Computed values

compound  case  method  remark  result
bare Mo(110)  ordered monolayer of the thiol C11H24S (R-SH → RS* + ½ H2, R = undecyl), 4.09 molecules per nm², 2 per cell  optB88-vdW on rev-vdW-DF2 geometries  this kind of calculation missed its lab check; such changes were mostly too negative; noisy by about 0.05 eV  WF shift vs. uncoated substrate -1.83 eV
bare (100)-oriented copper surface  ordered monolayer of the thiol C10H5F17S (R-SH → RS* + ½ H2, R = 1H,1H,2H,2H-perfluorodecyl), molecules packed at 2.25 per nm², 1 to a cell  r2SCAN+rVV10 on rev-vdW-DF2 geometries  this kind of calculation missed its lab check; without the metal adatoms that real thiolates bind; such changes were mostly too negative  WF shift vs. uncoated substrate -0.92 eV
hydroxyl-covered (0001) plane of α-phase Al2O3 with 15.3 × 10¹⁴ bridging OH groups per cm²  ordered monolayer of the aminosilane C6H17NSi (O-H* + R-SiMe2(NMe2) → O-SiMe2R* + HNMe2, R = ethyl), molecules packed at 2.04 per nm², 2 to a cell  optB88-vdW on rev-vdW-DF2 geometries  this kind of calculation missed its lab check; such changes were mostly too negative  work function shift relative to the uncoated surface, from the vacuum potential step in the absence of band bending 0.26 eV